First-principles data

YBiSe3 [P21/m]
functional: r2SCAN+rVV10
mean atomic volume: 29 A^3/atom